Q: What does MACE-MPA-0 (machine-learned potential) give for Ta2NbC3 [Immm] (under uniaxial strain of -3.6% in the [100] direction)?
A: The atomic volume is 11.1 Å³ per atom.

Task: estimate the PW91 result for PtNi3Cu2Al4 [P3m1] (+0.5% equibiaxial strain in (10-10)).
Answer: atomic volume 14.2 Å³ per atom